* Cd$_3$Zn$_3$S$_2$Se$_4$ (space group #156), uniaxially strained by -0.8% along [1$\bar{1}$00]: HSE06 theoretical smallest valence-to-conduction band gap at the same k-point 1.756 eV, E$_{strain}$ 0.289 meV per atom, longitudinal stress in uniaxial tension (+) or compression (−) -0.465 GPa
* SrPbCu2P2 (space group P-3m1): HSE06 mean atomic volume 20.5 Å^3/atom
* Ca$_2$OTe (space group #129): r2SCAN-L mean atomic volume 22.7 Å^3/atom
* Cu2TiSTe2 (space group C2/m): HISS+SOC theoretical smallest valence-to-conduction band gap at the same k-point 0.938 eV